We ran r²SCAN on Na2HgI4 (space group #82) ((001)-plane biaxial strain: +1%) and found that its direction-averaged hole mass m_h (harmonic mean) is 0.994 m_e.
We ran PBE on L12 NbCo3 and found that its elastic stiffness coefficient c44 is 168.4 GPa, its Poisson's ratio (Voigt–Reuss–Hill average) is 0.265, its longitudinal sound velocity v_l (polycrystalline) is 6.725 km/s, its transverse acoustic velocity v_T in polycrystalline form is 3.801 km/s and its Debye temperature (elastic) is 550.0 K.